Simulation summary

Crystal & Space group & System & Functional & Remark & Result \\
\hline
Si–Ge bond oxidation in Si(GeH$_3$)$_2$(OH)-GeH$_3$ (SiGe model cluster) by aqueous HO$_2$⁻ & - & 1 M etchant, +3 explicit H2O, multi-step oxidation & PBE0-D3(BJ)/SMD//B3LYP-D4 & this method missed its lab check & relative Gibbs energy of the pre-reactive complex (25 °C, separated reactants as zero) -19.2 kJ mol⁻¹; G(TS1) − G(separated reactants) for Si–O formation at 25 °C 28.2 kJ mol⁻¹; ΔG$_{IM}$ relative to the sum of the isolated reactants (adduct intermediate, T = 25 °C) 6.3 kJ mol⁻¹; relative Gibbs energy of TS2 at 25 °C (forming Ge–O, breaking Si–Ge and O–O, transferring H, separated reactants = 0) 8.7 kJ mol⁻¹; Gibbs free energy of the product complex relative to the separated reactants at 25 °C -430.8 kJ mol⁻¹ \\
NH$_3$ adsorbate on a (111) diamond face whose top carbon atoms each carry one hydrogen atom & - & molecular adsorption, coverage 1.14 nm⁻² & RPBE-D3//r²SCAN+rVV10 & not checked against measurements & binding energy to the surface (negative if bound) -0.14 eV \\
initially bare β-Si3N4(10-10), after replacing 3.0 N per nm² by 3 Cl each & - & reaction N(surface) + 3 HCl(g) → 3 Cl(surface) + NH3(g), 1.32 nm² cell & HSE06//r²SCAN+rVV10 & not checked against measurements; a rebuilt layer, which a real surface needn't reach; this coverage is unstable against its neighbours, or a lower structure was missed & average reaction energy from zero to this coverage -3.98 eV; mean ΔE$_{rxn}$ from 2.3 nm⁻² up to this coverage -2.17 eV \\
the reaction CCCCC* → CCCC* + C* on Rh(111) & - & - & rev-vdW-DF2 & - & stretched C–C distance of the dissociating bond in the transition state 2.07 angstrom; imaginary frequency of the transition state (magnitude, rigid slab) 352 cm^-1; Q$_{ads}$^TS (Bader, net) -1.07 e; ZPVE correction to the forward barrier height -0.04 eV \\
rock salt AlN with In on 16.7% of the cation sites & - & stress-free, one quasi-random Al40In8N48 cell & DFT-PBEsol & the same calculation in r2SCAN+rVV10 missed its lab check & relative energy (wurtzite phase = 0) 388.9 meV per formula unit \\
free-standing (110) film of 16 cation layers cut from zinc blende (F-43m) AlN & - & Miller indices referred to a 4.4 × 4.4 × 4.4 Å cell, clean surface & r²SCAN+rVV10 & not checked against measurements & interlayer spacing between cation layers 1 and 2 (numbered from the surface, averaged over both faces) 1.303 angstrom; interlayer spacing between cation layers 2 and 3 (numbered from the surface, averaged over both faces) 1.603 angstrom; interlayer spacing between cation layers 3 and 4 (numbered from the surface, averaged over both faces) 1.526 angstrom; interlayer spacing between cation layers 4 and 5 (numbered from the surface, averaged over both faces) 1.548 angstrom; interlayer spacing between cation layers 5 and 6 (numbered from the surface, averaged over both faces) 1.541 angstrom; interlayer spacing between cation layers 6 and 7 (numbered from the surface, averaged over both faces) 1.543 angstrom \\
polar orthorhombic (Pca21) Hf0.5Zr0.5O2 with Ge on 6.25% of the cation sites & - & (111) film at -1% biaxial strain, one quasi-random Hf15Zr15Ge2O64 cell, uniform polarization reversal with oxygen crossing the cation planes, through Pbcm & HSE06 on r²SCAN+rVV10 geometries & not checked against measurements & polarization reversal barrier 184.3 meV per formula unit \\
tetragonal (P42/nmc) Hf$_{0.5}$Zr$_{0.5}$O$_2$ co-doped with La on 3.12% and Sc on 3.12% of the cation sites, with compensating vacancies on 1.56% of the O sites & - & zero external stress, random alloy modelled by one Hf$_{15}$Zr$_{15}$LaScO$_{63}$ SQS & DFT-PBEsol & not checked against measurements; the tetragonal cell is distorted, and is tetragonal only on average & shortest pseudocubic lattice parameter 5.088 angstrom; intermediate pseudo-cubic cell parameter 5.092 angstrom; longest pseudocubic lattice parameter 5.178 angstrom \\
monoclinic HfO$_2$(001) after amination, with bridge-bonded NH$_2$ at 3.8 nm⁻² and bridge-bonded OH at 3.8 nm⁻² & - & O atom (bonded to H and C; donating an H bond to O) of intact adsorbed acetic acid, adsorbed at a surface density of 0.95 × 10¹⁴ per cm² & PBEsol ΔSCF on r²SCAN+rVV10 geometries & its lab check passed, but had no case like this; the surface is metastable, as it has a lower form; at best metastable, as a reacted form is lower; a bond of the surface opens & BE(O 1s) relative to E$_{vac}$ of the surface prior to adsorption (single-line experimental calibration) 537.27 eV; O 1s core-level shift with respect to the substrate line 2.46 eV \\
HCOOH adsorbed on the W(110) surface & - & - & detailed balance with unit sticking on optB88-vdW//rev-vdW-DF2 & the same calculation in rev-vdW-DF2 missed its lab check on binding energies & log10(k$_{des}$/s⁻¹) at 200 °C -0.9; log10(k$_{des}$/s⁻¹) at 300 °C 2.4; log10(k$_{des}$/s⁻¹) at 400 °C 4.6 \\
gas-phase ion-pair formation e⁻ + NiCl2(thf) → NiCl(thf)⁺ + Cl⁻ + e⁻ & - & thf: tetrahydrofuran & ωB97M-V//ωB97X-D3(BJ) & not checked against measurements & E$_{th}$ (thermochemical, 0 K) 7.21 eV \\
one Ca atom on a free-standing 1H-MoS$_2$ sheet missing one complete MoS_6 trigonal prism & - & - & HSE06+rVV10 on r²SCAN+rVV10 geometries & the same calculation in r2SCAN+rVV10 missed its lab check; the empty opening is metastable & binding energy at the most stable site, relative to the free atom (positive = bound) 5.41 eV; penetration transition-state energy vs. free atom -4.87 eV; lowest-energy-site energy with respect to an adatom on the pristine monolayer -3.86 eV; transition-state energy of through-layer migration, adatom on the pristine layer as reference -3.33 eV \\
interstitial N at the Σ5 (310)[001] symmetric tilt grain boundary in θ-CuAl2 & - & most favorable interstitial site, 1 solute per 0.91 nm² of boundary & DFT (r2SCAN) & not checked against measurements & E$_{seg}$ relative to a bulk CuAl$_2$ interstitial site (negative = bound) -0.18 eV \\
AgO & P42/mmc & r2SCAN structure & r²SCAN + spin-orbit coupling & - & ⟨v$_F$⟩ 3.97 ×10⁵ m/s \\
gaseous Ru(N2)⁺ & - & quartet, cation of: (dinitrogen)ruthenium & ωB97X-D3(BJ) & - & harmonic vibrational frequency of mode 1 of 4 (ascending order) 229 cm^-1; harmonic vibrational frequency of mode 2 of 4 (ascending order) 230 cm^-1; harmonic vibrational frequency of mode 3 of 4 (ascending order) 248 cm^-1; harmonic vibrational frequency of mode 4 of 4 (ascending order) 2480 cm^-1 \\
amorphous Ga-Zn mixed oxide with a molar Ga-to-Zn ratio of 2:1 & - & O atom (bonded to 2 Ga and 1 Zn at 1.87 to 2.08 Å) (the higher in coupling of 2 such), defect-free, melt-quenched sample 1 & LAK on r²SCAN geometries & such values missed their lab check; a learned potential made the glass & ¹⁷O quadrupole coupling constant (C_Q) 5.34 MHz \\
trigonal tellurium & - & P at an interstitial site & hybrid DFT (HSE06) & an unsure finite-size correction; a lower state may be missing; spin-orbit coupling matters here, and is left out; a charge may not be stable; this method missed its lab check & (+/0) thermodynamic transition level above the valence band edge 0.35 eV; (+/0) thermodynamic transition level below the conduction band edge 0.38 eV; (0/−) thermodynamic transition level above the valence band edge 0.35 eV; (0/−) thermodynamic transition level below the conduction band edge 0.38 eV \\
4H-SiC & P63mc & As on Si's site next to a vacancy of Si, 4H polytype, charge -2, spin 1/2, on the quasi-cubic site of Si and the quasi-cubic site of Si, about C1 symmetry, nucleus: As with 4 C at 1.81 to 1.96 Å, part of the defect, 4.87 Å from the atom with the most spin & r²SCAN on HSE06 geometries & - & ⁷⁵As nuclear quadrupole coupling constant -83.0 MHz; local spin population from Voronoi analysis 0.002 electrons \\
TiO$_2$ in the rutile structure with Zr occupying 1 of the Ti sites in 16 formula units & - & stress-free, space group Fmmm, the ideal rutile cell's axes a ≤ b & PBEsol on r²SCAN+rVV10 geometries & this method missed its lab check; its symmetry isn't settled & electronic dielectric constant along a 7.23; relative permittivity at optical frequencies for E ∥ b 7.23; ε$_∞$ (E ∥ c) 8.59 \\
clean NiAl(110) surface & - & Si atom (in Br3Si; bonded to 3 Br, and to Ni of the surface) of reacted SiBr4 (split into Br3Si (on Al and Ni) and Br (on Al and Ni)), adsorbed at a surface density of 1.08 × 10¹⁴ per cm² & r²SCAN ΔSCF on r²SCAN+rVV10 geometries & not checked against measurements; other products may be lower & Si 2p3/2 binding energy shift relative to Si bonded to 4 Br in gas-phase SiBr$_4$, with the work function of the adsorbate-free surface added -3.47 eV; initial-state Si 2p3/2 CLS vs Si bonded to 4 Br in SiBr$_4$(g), after adding Φ of the adsorbate-free surface -0.88 eV; final-state (FS) term of the Si 2p3/2 CLS (ref. Si bound to 4 Br in SiBr$_4$ gas, adsorbate-free surface WF added) -2.59 eV \\
gas-phase dissociative electron attachment e⁻ + GaH2(OtBu) → GaH(OtBu)⁻ + H & - & - & B2GP-PLYP-D3(BJ)//ωB97X-D3(BJ) & not checked against measurements & E$_{th}$ (thermochemical, 0 K) 1.83 eV \\
gas-phase reaction Al(CH3)3 + cyclo[NHSiH2NHSiH2] → Al(cyclo[NSiH2NHSiH2])(CH3)2 + CH4 & - & second reactant: a molecular model of a silazane ring of two Si; surface modeled: silicon nitride & r²SCAN-D4//ωB97X-D3(BJ) & not checked against measurements; a structure keeps a stray imaginary mode & enthalpy of activation at 298 K (singlet pathway, from separated reactants) -14.8 kJ mol⁻¹ \\
amorphous InGaZnO$_4$ cooled from the melt at 270 K/ps & - & O atom (bonded to 1 In and 3 Zn; 2.48 Å from the defect) at an O vacancy (charge +2; the missing O was bonded to 2 In and 1 Zn; nearest metals Zn at 2.0 Å, In at 2.5 Å, In at 2.6 Å, Zn at 2.8 Å and Zn at 3.0 Å) & HSE06 on r²SCAN geometries & such values missed their lab check; a learned potential made the glass; includes a lasting rearrangement of the glass; the sign means little, as η is near 1 & ¹⁷O quadrupole coupling constant (C_Q) -2.97 MHz \\
HZO (HfZrO$_4$) & Pc, monoclinic & Zr vacancy defect, polar orthorhombic phase, Hf and Zr in alternate (001) planes, charge -1, spin 1/2, about C1 symmetry, nucleus: Zr with 7 O at 2.09 to 2.32 Å, 2.98 Å from the atom with the most spin & hybrid DFT (HSE06) & the state is in doubt; the isotropic part is numerically unsure by about 3 MHz; the isotropic part lacks core polarization & A(⁹¹Zr) principal value (smallest in magnitude) -14.5 MHz; ⁹¹Zr principal hyperfine coupling constant of intermediate magnitude -14.9 MHz; ⁹¹Zr hyperfine interaction tensor eigenvalue of greatest magnitude -27.1 MHz \\
Σ17 (334)/[1$\bar{1}$0] symmetrical tilt grain boundary in fcc silver & - & - & DFT (r2SCAN) & a lower structure may exist; may depend on the cell's size & smallest distance between two Ag atoms 2.72 angstrom \\
amorphous Ta2O5 with 4.7 OH per nm² & - & MoCl5 adsorbed on a full inhibitor layer of acetylacetone (enol) (bound by Hacac + OH* → C5H7O2* + H2O; 3.1 per nm²), less one molecule per cell,, 1.27 nm² cell, gas at 10 Pa & transition-state theory on optB88-vdW//r²SCAN+rVV10 & not checked against measurements; one patch of a glass that a learned potential made; the slab has a lower form; with estimated vibrations & base-10 logarithm of the equilibrium fractional coverage of the intact adsorbate at 400 °C, without reactions -1.8 \\
4-layer stack of H-MoTe2 in AbA CaC AcA CbC stacking & - & site letters run upward through the stack, cations lowercase and anions uppercase & rev-vdW-DF2 with spin-orbit coupling & not checked against measurements & avg. ESP at layer 2 atoms minus avg. ESP at layer 1 atoms (bottom-up numbering) 63.6 mV; avg. ESP at layer 3 atoms minus avg. ESP at layer 2 atoms (bottom-up numbering) 0.0 mV; avg. ESP at layer 4 atoms minus avg. ESP at layer 3 atoms (bottom-up numbering) -63.6 mV \\
a-Si$_2$N$_2$O with NH$_2$, OH and NH surface densities of 1.7, 3.4 and 3.4 nm⁻² & - & reaction O-H* + PH3 → O-PH2* + H2, at a gas pressure of 10 Pa, in a 1.18 nm² simulation cell & transition-state theory on ωB97M-V//r²SCAN+rVV10 & r2SCAN+rVV10 missed its lab check on sticking probabilities; its edge-sharing tetrahedra may be unusually reactive; one patch of a glass that a learned potential made; the slab has a lower form; with estimated vibrations & log10 of the net rate per site in s⁻¹ at 150 °C, ignoring competing reactions -29.6; log10 of the net rate per site in s⁻¹ at 250 °C, ignoring competing reactions -23.7; log10 of the net rate per site in s⁻¹ at 350 °C, ignoring competing reactions -19.7; log10 of the net rate per site in s⁻¹ at 450 °C, ignoring competing reactions -16.8 \\
a 4-atom Au cluster on Ru(0001), with a quarter layer of O in hcp hollows (2×2) & - & lowest form found, unreacted with the surface & RPBE & the same calculation in r2SCAN+rVV10 missed its lab check; a larger cell may hold a lower, longer shape & E$_b$ = [n E$_{adatom}$/slab − E$_{cluster}$/slab − (n − 1) E$_{slab}$]/n 0.09 eV; energy to remove one atom from the cluster as an isolated adatom 0.14 eV; energy per atom above the bulk-metal reference 0.23 eV; E$_b$/n relative to isolated gas-phase atoms (positive = bound) 2.22 eV; fragmentation energy into adsorbed clusters of 2 and 2 atoms 0.41 eV \\
zinc blende indium arsenide & F$\bar{4}$3m, cubic & As-site H, relaxed off-site H, interstitial–vacancy-like configuration, defect charge +2 & DFT-PBEsol & the host's gap nearly or wholly closes in this functional & on-site spring constant k$_{min}$ of hydrogen in the most compliant direction 1.0 eV/Å²; intermediate principal value of the onsite force-constant tensor Φ$_{ii}$ of the hydrogen atom 1.4 eV/Å²; maximum principal value of the onsite force-constant tensor Φ$_{ii}$ of the hydrogen atom 2.6 eV/Å² \\
the 180° domain wall on (10-10) in wurtzite Al0.917Yb0.083N & - & the zigzag inversion boundary IDB*, one random arrangement of 216 sites & r²SCAN+rVV10 & - & average aluminum bond length within a domain 1.899 angstrom; average ytterbium bond length within a domain 2.148 angstrom; mean bond length of Al at the wall 1.894 angstrom; mean bond length of Yb at the wall 2.187 angstrom \\
amorphous Hf2Si2O5N2 & - & reaction Si-N + HF → Si-F + H-N of one molecule with one Si-N bond, at one 1.7 Å bond picked as typical, with the attacked Si bonded to 2 O and 2 N, and the leaving N to 3 Si at angles of 122° and 123° to the bond & PBE0-D3(BJ) on r²SCAN+rVV10 geometries & barely checked against measurements; a learned potential made the glass; probably about 0.2 eV too low, to judge by coupled cluster on molecules; the search is unsure in glasses with a metal; the attacked bond doesn't fully break; a higher saddle may lie on the way & energy of the activated complex relative to the free gas and the bare glass 0.99 eV \\